First-principles data

crystal & space group & theory & result \\
\hline
TlBa2MnCl8 & P-1 & r2SCAN+U+rVV10 shifted to the HSE06 gap & static refractive index n(0) 1.95; electronic contribution to the dielectric constant 3.81; refractive index at 589 nm 2.05; double refraction at long wavelengths 0.213; birefringence value (Δn) at λ = 589 nm 0.296; lowest photon energy with direct absorption coefficient α_dir ≥ 1 μm⁻¹ 1.85 eV \\
Mo(SO4)2 & P-1 & r2SCAN+U+rVV10 & average spin moment per Mo atom including induced moments 2 Bohr magnetons \\
Mo3Te2S4 & P3m1 & r2SCAN+rVV10 & mean net atomic charge of Mo from Bader analysis 1.09 e; mean net atomic charge of Te from Bader analysis -0.26 e; mean net atomic charge of S from Bader analysis -0.69 e \\
Ti3IrS8 & R-3m & r2SCAN+rVV10 & E_form -1.18 eV per atom \\